Calculated properties

Cs2PtAs2 (Cmcm) by DFT-r2SCAN → E_f -0.65 eV per atom